Task: estimate the GGA-PBEsol result for In₂GaAlAs₄ in Cm.
Answer: computed bandgap 0.2 eV

Task: estimate the WC result for Mg2Pd3Sn2 in R3m.
Answer: atomic volume 18 Å^3/atom

Q: What does HSE give for Fe₂CoPd₃ in P2/m?
A: The atomic volume is 14 Å^3/atom.

Q: What does GGA-PBEsol give for NiAlGe in F-43m (uniaxial strain ε = +1.6% along [110]) (remark: without LO-TO splitting)?
A: The highest-frequency Γ mode without LO–TO splitting is 294 cm-1.

Q: What does r²SCAN give for SrHOCl in P6₃mc?
A: The lattice parameter along the a axis is 4.153 Å, the lattice parameter c is 9.941 Å, the volumetric mass density is 3.133 g cm⁻³ and the average nearest-neighbor distance is 1.809 Å.

Q: What does GGA-PBEsol give for RbAgTe in P6₃/mmc?
A: The elastic constant C13 is 10.77 GPa, the elastic constant C33 is 27.02 GPa, the elastic constant C44 is 11.68 GPa, the Poisson's ratio (Voigt–Reuss–Hill average) is 0.257, the polycrystalline longitudinal elastic wave velocity vl is 2.994 km s⁻¹ and the aggregate shear-wave velocity VS is 1.714 km s⁻¹.

Task: estimate the r²SCAN result for K₂OsO₂Br₂Cl₂ in Fmmm.
Answer: computed bandgap 2.1 eV

Task: estimate the r2SCAN+D3(BJ) result for TiTeSe₄ in C2/m (cell parameters taken from ZrTeSe₄).
Answer: average nearest-neighbor distance 2.634 Å and average of the 6 shortest interatomic distances from the Ti site 2.613 Å

Task: estimate the SCAN result for CdCu₂O₃ in Pmmn (remark: doubtful: it includes the strain energy of another functional's geometry).
Answer: E_f -0.9 eV/atom

Q: What does HSE give for MnGaAl in P4₂/mmc (remark: doubtful)?
A: The lowest ω_opt(Γ) (< 0 if imaginary) is 57.73 cm-1.

Task: estimate the optPBE-vdW result for Cd₄HgSeTe₄ in Imm2.
Answer: E_f -0.4 eV/atom

Q: What does B3LYP+SOC give for Ba₃Al₂MoO₉ in P-3m1?
A: The computed bandgap is 3.6 eV.

Task: estimate the r²SCAN result for RbKPtF₆ in P312.
Answer: E_f -2.3 eV/atom

Q: What does r2SCAN+SOC give for ZrTaFe₂ in P4/mmm?
A: The total magnetic moment per atom is 0.3 Bohr magnetons per atom.

Task: estimate the PET-MAD-S 1.6 (machine-learned potential) result for CsCaLaBr6 in P312.
Answer: E_f -2.4 eV/atom

Task: estimate the GGA-PBEsol result for Pb₄Sb₂O in I4/mmm.
Answer: atomic volume 28 Å^3/atom

Q: What does rev-vdW-DF2 give for MgIrAgAl in F-43m?
A: The bulk modulus B0 is 137 GPa.

Task: estimate the r2SCAN+SOC result for BeCuAgSnTe4 in I-4 (remark: doubtful: it includes the strain energy of another functional's geometry).
Answer: E_f -0.2 eV/atom

Task: estimate the rMS-RPBEl result for Ti6IrSb in Pm-3.
Answer: computed bandgap 0.0 eV

Task: estimate the r2SCAN+D3(BJ) result for CsZnSbBr4Cl2 in C2.
Answer: E_f -1.3 eV/atom

Task: estimate the MEAM (force field) result for B19 TiPt (+2.25% shear, axes [100] and [010]).
Answer: lowest ω_opt(Γ) (< 0 if imaginary) 95.98 cm-1

Q: What does r²SCAN give for NbNi₅ in F-43m (under an applied pressure of 4 GPa)?
A: The atomic volume is 11 Å^3/atom.

Task: estimate the HSE result for La3Zn2Ga in P4/mmm (+0.75% biaxial strain in the (100) plane).
Answer: lowest ω_opt(Γ) (< 0 if imaginary) 56.44 cm-1

Task: estimate the HSE06+D3(BJ) result for C₄F₁₂P₂ in P-1.
Answer: computed bandgap 5.2 eV